Task: estimate the PBE+D3(BJ) result for Bi substituting for Se in Se [P3121] (under +3% of biaxial strain in the (0001) plane, 1 in 27).
Answer: calculated energy gap between occupied and unoccupied states 0.000 eV

Task: estimate the r2SCAN+rVV10 result for a Sb substitutional on Zr in S3SeTiZr [P3m1, trigonal] (sublattice concentration 1/4).
Answer: calculated energy gap between occupied and unoccupied states 0.000 eV

Task: estimate the LDA result for a Si substitutional on P in AsGa4PSb2 [Pm, monoclinic] (sublattice concentration 1/4).
Answer: calculated energy gap between occupied and unoccupied states 0.000 eV

Q: What does GGA-PBEsol give for a Cl substitutional on Te in CdPbTe2 [R-3m, rhombohedral] (sublattice concentration 1/14)?
A: The calculated energy gap between occupied and unoccupied states is 0.000 eV.

Q: What does r²SCAN give for a neutral Si vacancy (site 5 of 5) in GeSi5 [Cmc2_1, orthorhombic] (36-atom simulation cell)?
A: The calculated energy gap between occupied and unoccupied states is 0.000 eV.

Q: What does PBE+D3(BJ) give for Re substituting for Mo in WMoS4 [P-3m1] (1 in 8)?
A: The calculated energy gap between occupied and unoccupied states is 0.000 eV.

Q: What does GGA-PBE give for Ta2Nb2AsP3 [Cm]?
A: The calculated energy gap between occupied and unoccupied states is 0.000 eV.

Task: estimate the vdW-DF-C09 result for an Al substitutional on Si (site 3 of 4) in ordered Si0.5Ge0.5 [P1, triclinic] (sublattice concentration 1/16).
Answer: calculated energy gap between occupied and unoccupied states 0.000 eV

Q: What does GGA-PBE give for a Cd substitutional on Ga in GaInO6Sc2 [R3, rhombohedral] (sublattice concentration 1/4)?
A: The calculated energy gap between occupied and unoccupied states is 0.000 eV.

Q: What does GGA-PBEsol give for an As substitutional on Te in AlNaSTe [Pmm2, orthorhombic] (sublattice concentration 1/8)?
A: The calculated energy gap between occupied and unoccupied states is 0.000 eV.

Task: estimate the mBJ result for Sb substituting for Sn in rock-salt SnSe [Fm-3m] (1 in 16).
Answer: calculated energy gap between occupied and unoccupied states 0.000 eV

Task: estimate the PBE+D3(BJ) result for an As substitutional on N (site 2 of 7) in AlGaIn5N7 [Cm, monoclinic] (sublattice concentration 1/21).
Answer: calculated energy gap between occupied and unoccupied states 0.000 eV

Q: What does r²SCAN give for a B substitutional on C (site 2 of 2) in SnC (tin monocarbide) [P6_3mc, hexagonal] (x_B = 25%)?
A: The calculated energy gap between occupied and unoccupied states is 0.000 eV.

Q: What does LDA give for a neutral Se vacancy (site 1 of 3) in Hf2Se6Zr [P-3m1, trigonal] (36-atom simulation cell) (remark: doubtful: the moment doesn't fit the electron count, so bands are partly filled on this k-mesh)?
A: The calculated energy gap between occupied and unoccupied states is 0.000 eV.

Task: estimate the BLYP result for an Al substitutional on Ge (next to 1 Ge and 3 Si) in ordered Ge0.75Si0.25 [P6_3mc, hexagonal] (biaxial ε∥ = -1.6% on (0001), 4.17% Al).
Answer: calculated energy gap between occupied and unoccupied states 0.000 eV

Q: What does GGA-PBEsol give for a neutral Si vacancy (site 6 of 7) in ordered Ge0.125Si0.875 [R3m, rhombohedral] (32-atom simulation cell)?
A: The calculated energy gap between occupied and unoccupied states is 0.000 eV.

Task: estimate the GGA-PBE result for Al2As6GaIn3 [P3m1, trigonal].
Answer: calculated energy gap between occupied and unoccupied states 0.177 eV

Task: estimate the GGA-PBEsol result for In7N2P5 [Cm, monoclinic].
Answer: calculated energy gap between occupied and unoccupied states 0.000 eV

Q: What does GGA-PBEsol give for an As substitutional on Se (site 4 of 5) in Hf3SSe5 [P3m1, trigonal] (x_As = 5%)?
A: The calculated energy gap between occupied and unoccupied states is 0.000 eV.

Task: estimate the GGA-PBE result for a Ge substitutional on P (8-fold site) in AlK8LiP4 [C2/m, monoclinic] (x_Ge = 12.5%) (remark: doubtful: the moment doesn't fit the electron count, so bands are partly filled on this k-mesh).
Answer: calculated energy gap between occupied and unoccupied states 0.000 eV

Task: estimate the LDA result for a Cl substitutional on S (next to 3 Mo) in MoS2Se6W3 [P3m1, trigonal] (sublattice concentration 1/6).
Answer: calculated energy gap between occupied and unoccupied states 0.000 eV

Task: estimate the revTPSS result for Ge6SiSn5 [P3m1, trigonal].
Answer: calculated energy gap between occupied and unoccupied states 0.000 eV

Q: What does HSE give for AlAs4Ga2In [Pm, monoclinic]?
A: The calculated energy gap between occupied and unoccupied states is 0.857 eV.

Q: What does GGA-PBE give for Ga substituting for Sn (next to 2 Ge and 2 Si) in Sn2Ge3Si3 [Cm] (25% Ga)?
A: The calculated energy gap between occupied and unoccupied states is 0.000 eV.